First-principles data

When GeV3O9 (space group P4/ncc) is calculated with r2SCAN+U, the E$_{form}$ is -2.21 eV per atom.
When Sc$_3$HgN (space group Pm$\bar{3}$m, no. 221) is calculated with r2SCAN+rVV10, the E$_{form}$ is -1.28 eV per atom.
When Mg$_2$NiO$_3$ (space group C2/m, no. 12) is calculated with r2SCAN+U, the E$_{form}$ is -2.45 eV per atom.
When Sc$_2$CuGa$_8$ (space group P4/mmm, no. 123) is calculated with r²SCAN, the E$_{form}$ is -0.38 eV per atom.